ZnY2SrO5 (space group No. 62) / PET-MAD, harmonic, on a structure that the potential relaxed and DFT didn't / lowest optical phonon at Γ (negative if imaginary) by a learned potential: -66 cm⁻¹ / highest phonon at Γ without the LO shift by a learned potential: 636 cm⁻¹ / lowest phonon among the waves that double the cell (negative if imaginary) by a learned potential: -61 cm⁻¹ / most imaginary phonon (negative, or 0 if there is none) by a learned potential: -66 cm⁻¹ / top of the phonon spectrum by a learned potential: 648 cm⁻¹
GaIn2Hf3 (space group No. 123) / PET-MAD, harmonic, on a structure that the potential relaxed and DFT didn't / lowest optical phonon at Γ (negative if imaginary) by a learned potential: 55 cm⁻¹ / highest phonon at Γ without the LO shift by a learned potential: 194 cm⁻¹ / lowest phonon among the waves that double the cell (negative if imaginary) by a learned potential: 26 cm⁻¹ / most imaginary phonon (negative, or 0 if there is none) by a learned potential: 0 cm⁻¹ / top of the phonon spectrum by a learned potential: 197 cm⁻¹ / mean phonon frequency by a learned potential: 117 cm⁻¹
In2Ge3N4 (space group No. 12) / a learned potential, harmonic, on a structure that the potential relaxed and DFT didn't / lowest optical phonon at Γ (negative if imaginary) by a learned potential: 5 cm⁻¹ / highest phonon at Γ without the LO shift by a learned potential: 953 cm⁻¹ / lowest phonon among the waves that double the cell (negative if imaginary) by a learned potential: -6 cm⁻¹ / top of the phonon spectrum by a learned potential: 966 cm⁻¹
TiNi2BiO6 (space group No. 146) / PET-OMat, harmonic, on a structure that the potential relaxed and DFT didn't / lowest optical phonon at Γ (negative if imaginary) by a learned potential: 78 cm⁻¹ / highest phonon at Γ without the LO shift by a learned potential: 708 cm⁻¹ / lowest phonon among the waves that double the cell (negative if imaginary) by a learned potential: 45 cm⁻¹ / most imaginary phonon (negative, or 0 if there is none) by a learned potential: 0 cm⁻¹ / top of the phonon spectrum by a learned potential: 715 cm⁻¹ / mean phonon frequency by a learned potential: 327 cm⁻¹
Ga4BaC5 (space group No. 11) / PET-MAD, harmonic, on a structure that the potential relaxed and DFT didn't / lowest optical phonon at Γ (negative if imaginary) by a learned potential: 7 cm⁻¹ / highest phonon at Γ without the LO shift by a learned potential: 1545 cm⁻¹ / lowest phonon among the waves that double the cell (negative if imaginary) by a learned potential: 2 cm⁻¹ / most imaginary phonon (negative, or 0 if there is none) by a learned potential: 0 cm⁻¹ / top of the phonon spectrum by a learned potential: 1619 cm⁻¹ / mean phonon frequency by a learned potential: 504 cm⁻¹
Ga6Se (space group No. 53) / PET-MAD, harmonic, on a structure that the potential relaxed and DFT didn't / lowest optical phonon at Γ (negative if imaginary) by a learned potential: 40 cm⁻¹ / highest phonon at Γ without the LO shift by a learned potential: 308 cm⁻¹ / lowest phonon among the waves that double the cell (negative if imaginary) by a learned potential: 15 cm⁻¹ / most imaginary phonon (negative, or 0 if there is none) by a learned potential: 0 cm⁻¹ / top of the phonon spectrum by a learned potential: 313 cm⁻¹ / mean phonon frequency by a learned potential: 149 cm⁻¹
Ag2PdMo (space group No. 129) / PET-MAD, harmonic, on a structure that the potential relaxed and DFT didn't / lowest optical phonon at Γ (negative if imaginary) by a learned potential: 6 cm⁻¹ / highest phonon at Γ without the LO shift by a learned potential: 225 cm⁻¹ / lowest phonon among the waves that double the cell (negative if imaginary) by a learned potential: -22 cm⁻¹ / most imaginary phonon (negative, or 0 if there is none) by a learned potential: -22 cm⁻¹ / top of the phonon spectrum by a learned potential: 240 cm⁻¹
BaSiBi2 (space group No. 4) / a learned potential, harmonic, on a structure that the potential relaxed and DFT didn't / lowest optical phonon at Γ (negative if imaginary) by a learned potential: 5 cm⁻¹ / highest phonon at Γ without the LO shift by a learned potential: 561 cm⁻¹ / lowest phonon among the waves that double the cell (negative if imaginary) by a learned potential: 2 cm⁻¹ / most imaginary phonon (negative, or 0 if there is none) by a learned potential: 0 cm⁻¹ / top of the phonon spectrum by a learned potential: 561 cm⁻¹ / mean phonon frequency by a learned potential: 133 cm⁻¹
ZnCr3B (space group No. 115) / PET-OMat, harmonic, on a structure that the potential relaxed and DFT didn't / lowest optical phonon at Γ (negative if imaginary) by a learned potential: -5 cm⁻¹ / highest phonon at Γ without the LO shift by a learned potential: 875 cm⁻¹ / lowest phonon among the waves that double the cell (negative if imaginary) by a learned potential: -4 cm⁻¹ / top of the phonon spectrum by a learned potential: 881 cm⁻¹
Ge3WN4 (space group No. 26) / PET-MAD, harmonic, on a structure that the potential relaxed and DFT didn't / lowest optical phonon at Γ (negative if imaginary) by a learned potential: 5 cm⁻¹ / highest phonon at Γ without the LO shift by a learned potential: 916 cm⁻¹ / lowest phonon among the waves that double the cell (negative if imaginary) by a learned potential: -114 cm⁻¹ / most imaginary phonon (negative, or 0 if there is none) by a learned potential: -114 cm⁻¹ / top of the phonon spectrum by a learned potential: 916 cm⁻¹
WCu4O5 (space group No. 8) / PET-MAD, harmonic, on a structure that the potential relaxed and DFT didn't / lowest optical phonon at Γ (negative if imaginary) by a learned potential: 69 cm⁻¹ / highest phonon at Γ without the LO shift by a learned potential: 800 cm⁻¹ / lowest phonon among the waves that double the cell (negative if imaginary) by a learned potential: 21 cm⁻¹ / most imaginary phonon (negative, or 0 if there is none) by a learned potential: 0 cm⁻¹ / top of the phonon spectrum by a learned potential: 992 cm⁻¹ / mean phonon frequency by a learned potential: 321 cm⁻¹
Ga2PdSe4 (space group No. 58) / PET-MAD, harmonic, on a structure that the potential relaxed and DFT didn't / lowest optical phonon at Γ (negative if imaginary) by a learned potential: 28 cm⁻¹ / highest phonon at Γ without the LO shift by a learned potential: 289 cm⁻¹ / lowest phonon among the waves that double the cell (negative if imaginary) by a learned potential: 15 cm⁻¹ / most imaginary phonon (negative, or 0 if there is none) by a learned potential: 0 cm⁻¹ / top of the phonon spectrum by a learned potential: 289 cm⁻¹ / mean phonon frequency by a learned potential: 153 cm⁻¹
W2Te3 (space group No. 8) / PET-MAD, harmonic, on a structure that the potential relaxed and DFT didn't / lowest optical phonon at Γ (negative if imaginary) by a learned potential: 1 cm⁻¹ / highest phonon at Γ without the LO shift by a learned potential: 234 cm⁻¹ / lowest phonon among the waves that double the cell (negative if imaginary) by a learned potential: 0 cm⁻¹ / most imaginary phonon (negative, or 0 if there is none) by a learned potential: 0 cm⁻¹ / top of the phonon spectrum by a learned potential: 234 cm⁻¹ / mean phonon frequency by a learned potential: 124 cm⁻¹
CoSr4N3 (space group No. 12) / PET-OMat, harmonic, on a structure that the potential relaxed and DFT didn't / lowest optical phonon at Γ (negative if imaginary) by a learned potential: 63 cm⁻¹ / highest phonon at Γ without the LO shift by a learned potential: 697 cm⁻¹ / lowest phonon among the waves that double the cell (negative if imaginary) by a learned potential: 34 cm⁻¹ / most imaginary phonon (negative, or 0 if there is none) by a learned potential: 0 cm⁻¹ / top of the phonon spectrum by a learned potential: 698 cm⁻¹ / mean phonon frequency by a learned potential: 209 cm⁻¹
ZnRb5GeBr3 (space group No. 11) / PET-MAD, harmonic, on a structure that the potential relaxed and DFT didn't / lowest optical phonon at Γ (negative if imaginary) by a learned potential: 5 cm⁻¹ / highest phonon at Γ without the LO shift by a learned potential: 272 cm⁻¹ / lowest phonon among the waves that double the cell (negative if imaginary) by a learned potential: 3 cm⁻¹ / most imaginary phonon (negative, or 0 if there is none) by a learned potential: 0 cm⁻¹ / top of the phonon spectrum by a learned potential: 272 cm⁻¹ / mean phonon frequency by a learned potential: 78 cm⁻¹
Zn3Cu2S4 (space group No. 8) / a learned potential, harmonic, on a structure that the potential relaxed and DFT didn't / lowest optical phonon at Γ (negative if imaginary) by a learned potential: 6 cm⁻¹ / highest phonon at Γ without the LO shift by a learned potential: 410 cm⁻¹ / lowest phonon among the waves that double the cell (negative if imaginary) by a learned potential: 3 cm⁻¹ / most imaginary phonon (negative, or 0 if there is none) by a learned potential: 0 cm⁻¹ / top of the phonon spectrum by a learned potential: 434 cm⁻¹ / mean phonon frequency by a learned potential: 204 cm⁻¹
silicon pyrophosphate (space group No. 15) / a learned potential, harmonic, on a structure that the potential relaxed and DFT didn't / lowest optical phonon at Γ (negative if imaginary) by a learned potential: 139 cm⁻¹ / highest phonon at Γ without the LO shift by a learned potential: 1322 cm⁻¹ / lowest phonon among the waves that double the cell (negative if imaginary) by a learned potential: 102 cm⁻¹ / most imaginary phonon (negative, or 0 if there is none) by a learned potential: 0 cm⁻¹ / top of the phonon spectrum by a learned potential: 1360 cm⁻¹ / mean phonon frequency by a learned potential: 604 cm⁻¹; vs lab value: SiP2O7 (cubic, Pa-3): highest zone-centre phonon = 1234 cm⁻¹ (polycrystal, Ag mode, Raman spectroscopy)
GaAg3SrSe4 (space group No. 23) / PET-MAD, harmonic, on a structure that the potential relaxed and DFT didn't / lowest optical phonon at Γ (negative if imaginary) by a learned potential: 41 cm⁻¹ / highest phonon at Γ without the LO shift by a learned potential: 243 cm⁻¹ / lowest phonon among the waves that double the cell (negative if imaginary) by a learned potential: -9 cm⁻¹ / most imaginary phonon (negative, or 0 if there is none) by a learned potential: -9 cm⁻¹ / top of the phonon spectrum by a learned potential: 248 cm⁻¹
Bi4Sn2AuNi (space group No. 12) / PET-MAD, harmonic, on a structure that the potential relaxed and DFT didn't / lowest optical phonon at Γ (negative if imaginary) by a learned potential: 3 cm⁻¹ / highest phonon at Γ without the LO shift by a learned potential: 238 cm⁻¹ / lowest phonon among the waves that double the cell (negative if imaginary) by a learned potential: 1 cm⁻¹ / most imaginary phonon (negative, or 0 if there is none) by a learned potential: 0 cm⁻¹ / top of the phonon spectrum by a learned potential: 239 cm⁻¹ / mean phonon frequency by a learned potential: 96 cm⁻¹
Sn2AgHf (space group No. 129) / PET-MAD, harmonic, on a structure that the potential relaxed and DFT didn't / lowest optical phonon at Γ (negative if imaginary) by a learned potential: 65 cm⁻¹ / highest phonon at Γ without the LO shift by a learned potential: 171 cm⁻¹ / lowest phonon among the waves that double the cell (negative if imaginary) by a learned potential: 33 cm⁻¹ / most imaginary phonon (negative, or 0 if there is none) by a learned potential: 0 cm⁻¹ / top of the phonon spectrum by a learned potential: 187 cm⁻¹ / mean phonon frequency by a learned potential: 115 cm⁻¹
In2NiSb3 (space group No. 3) / PET-MAD, harmonic, on a structure that the potential relaxed and DFT didn't / lowest optical phonon at Γ (negative if imaginary) by a learned potential: 12 cm⁻¹ / highest phonon at Γ without the LO shift by a learned potential: 261 cm⁻¹ / lowest phonon among the waves that double the cell (negative if imaginary) by a learned potential: 7 cm⁻¹ / most imaginary phonon (negative, or 0 if there is none) by a learned potential: 0 cm⁻¹ / top of the phonon spectrum by a learned potential: 263 cm⁻¹ / mean phonon frequency by a learned potential: 125 cm⁻¹
NiAs2S4 (space group Pbam) / PET-MAD, harmonic, on a structure that the potential relaxed and DFT didn't / lowest optical phonon at Γ (negative if imaginary) by a learned potential: -7 cm⁻¹ / highest phonon at Γ without the LO shift by a learned potential: 398 cm⁻¹ / lowest phonon among the waves that double the cell (negative if imaginary) by a learned potential: 12 cm⁻¹ / top of the phonon spectrum by a learned potential: 398 cm⁻¹
Cu3GeO5 (space group No. 10) / PET-OMat, harmonic, on a structure that the potential relaxed and DFT didn't / lowest optical phonon at Γ (negative if imaginary) by a learned potential: 11 cm⁻¹ / highest phonon at Γ without the LO shift by a learned potential: 813 cm⁻¹ / lowest phonon among the waves that double the cell (negative if imaginary) by a learned potential: 5 cm⁻¹ / most imaginary phonon (negative, or 0 if there is none) by a learned potential: 0 cm⁻¹ / top of the phonon spectrum by a learned potential: 832 cm⁻¹ / mean phonon frequency by a learned potential: 337 cm⁻¹
LaBaSbO5 (space group No. 14) / PET-OMat, harmonic, on a structure that the potential relaxed and DFT didn't / lowest optical phonon at Γ (negative if imaginary) by a learned potential: 49 cm⁻¹ / highest phonon at Γ without the LO shift by a learned potential: 670 cm⁻¹ / lowest phonon among the waves that double the cell (negative if imaginary) by a learned potential: 27 cm⁻¹ / most imaginary phonon (negative, or 0 if there is none) by a learned potential: 0 cm⁻¹ / top of the phonon spectrum by a learned potential: 681 cm⁻¹ / mean phonon frequency by a learned potential: 290 cm⁻¹
LiSrCuO2 (space group Cm) / PET-MAD, harmonic, on a structure that the potential relaxed and DFT didn't / lowest optical phonon at Γ (negative if imaginary) by a learned potential: -85 cm⁻¹ / highest phonon at Γ without the LO shift by a learned potential: 818 cm⁻¹ / lowest phonon among the waves that double the cell (negative if imaginary) by a learned potential: -85 cm⁻¹ / most imaginary phonon (negative, or 0 if there is none) by a learned potential: -85 cm⁻¹ / top of the phonon spectrum by a learned potential: 843 cm⁻¹
HfSbPS6 (space group P-1) / PET-MAD, harmonic, on a structure that the potential relaxed and DFT didn't / lowest optical phonon at Γ (negative if imaginary) by a learned potential: 43 cm⁻¹ / highest phonon at Γ without the LO shift by a learned potential: 601 cm⁻¹ / lowest phonon among the waves that double the cell (negative if imaginary) by a learned potential: 16 cm⁻¹ / most imaginary phonon (negative, or 0 if there is none) by a learned potential: 0 cm⁻¹ / top of the phonon spectrum by a learned potential: 621 cm⁻¹ / mean phonon frequency by a learned potential: 221 cm⁻¹
GaBi3Se6 (space group No. 11) / PET-MAD, harmonic, on a structure that the potential relaxed and DFT didn't / lowest optical phonon at Γ (negative if imaginary) by a learned potential: 17 cm⁻¹ / highest phonon at Γ without the LO shift by a learned potential: 260 cm⁻¹ / lowest phonon among the waves that double the cell (negative if imaginary) by a learned potential: 9 cm⁻¹ / most imaginary phonon (negative, or 0 if there is none) by a learned potential: 0 cm⁻¹ / top of the phonon spectrum by a learned potential: 264 cm⁻¹ / mean phonon frequency by a learned potential: 115 cm⁻¹
CoTi2Te5 (space group P-3m1) / PET-OMat, harmonic, on a structure that the potential relaxed and DFT didn't / lowest optical phonon at Γ (negative if imaginary) by a learned potential: -27 cm⁻¹ / highest phonon at Γ without the LO shift by a learned potential: 300 cm⁻¹ / lowest phonon among the waves that double the cell (negative if imaginary) by a learned potential: -87 cm⁻¹ / most imaginary phonon (negative, or 0 if there is none) by a learned potential: -87 cm⁻¹ / top of the phonon spectrum by a learned potential: 337 cm⁻¹
CuFeAsI (space group No. 14) / PET-OMat, harmonic, on a structure that the potential relaxed and DFT didn't / lowest optical phonon at Γ (negative if imaginary) by a learned potential: -39 cm⁻¹ / highest phonon at Γ without the LO shift by a learned potential: 313 cm⁻¹ / lowest phonon among the waves that double the cell (negative if imaginary) by a learned potential: -39 cm⁻¹ / most imaginary phonon (negative, or 0 if there is none) by a learned potential: -39 cm⁻¹ / top of the phonon spectrum by a learned potential: 313 cm⁻¹
NbY2O5 (space group No. 12) / PET-MAD, harmonic, on a structure that the potential relaxed and DFT didn't / lowest optical phonon at Γ (negative if imaginary) by a learned potential: 126 cm⁻¹ / highest phonon at Γ without the LO shift by a learned potential: 731 cm⁻¹ / lowest phonon among the waves that double the cell (negative if imaginary) by a learned potential: 56 cm⁻¹ / most imaginary phonon (negative, or 0 if there is none) by a learned potential: 0 cm⁻¹ / top of the phonon spectrum by a learned potential: 731 cm⁻¹ / mean phonon frequency by a learned potential: 334 cm⁻¹
NbLuO3 (space group No. 57) / PET-MAD, harmonic, on a structure that the potential relaxed and DFT didn't / lowest optical phonon at Γ (negative if imaginary) by a learned potential: 19 cm⁻¹ / highest phonon at Γ without the LO shift by a learned potential: 680 cm⁻¹ / lowest phonon among the waves that double the cell (negative if imaginary) by a learned potential: 11 cm⁻¹ / most imaginary phonon (negative, or 0 if there is none) by a learned potential: 0 cm⁻¹ / top of the phonon spectrum by a learned potential: 680 cm⁻¹ / mean phonon frequency by a learned potential: 345 cm⁻¹
SnZnO (space group No. 156) / PET-MAD, harmonic, on a structure that the potential relaxed and DFT didn't / lowest optical phonon at Γ (negative if imaginary) by a learned potential: 17 cm⁻¹ / highest phonon at Γ without the LO shift by a learned potential: 553 cm⁻¹ / lowest phonon among the waves that double the cell (negative if imaginary) by a learned potential: -20 cm⁻¹ / most imaginary phonon (negative, or 0 if there is none) by a learned potential: -20 cm⁻¹ / top of the phonon spectrum by a learned potential: 553 cm⁻¹